Calculated properties

r2SCAN+U gives NaCa2PuF8 (#139) a d_NN(Ca–F) of 2.37 Å, a d_NN(Pu–F) of 2.38 Å and a d_NN(Na–F) of 2.43 Å. r2SCAN predicts that Ni2RhZnC (P4/mmm) has a d_NN(Ni–C) of 1.88 Å, a d_NN(Rh–C) of 1.98 Å and a d_NN(Rh–Zn) of 2.66 Å. r2SCAN predicts that Y2ScRh5B2 (#127) has a d_NN(Rh–B) of 2.22 Å, a d_NN(Y–B) of 2.78 Å and a d_NN(Sc–Rh) of 2.79 Å. r2SCAN predicts that Co4Ni15Cu (#123) has a d_NN(Co–Ni) of 2.44 Å, a d_NN(Ni–Cu) of 2.46 Å and a shortest Ni–Ni distance of 2.46 Å.